r2SCAN+rVV10 gives BaZrP (P4/nmm, tetragonal) a volume of 31.5 Å³ per atom.